Calculated properties

Within r²SCAN+rVV10//rev-vdW-DF2, the reaction MoF6* → MoF5* + F* on Si-terminated tetragonal MoSi2(112) precovered with 6.5 CH3 per nm² (1.24 nm² cell) (remark: the same calculation in rev-vdW-DF2 missed its lab check on clean surfaces' barriers; the surface itself rearranges; the layer rearranges into a higher form than its reference, and a lower one may exist; the layer has a lower arrangement that the search missed; the saddle has no imaginary mode on a rigid slab; may include a further rebuilding of the surface; the saddle is mainly another motion than the bond's breaking) is found to have an ETS − EIS, with the adsorbed reactant as initial state of 0.52 eV.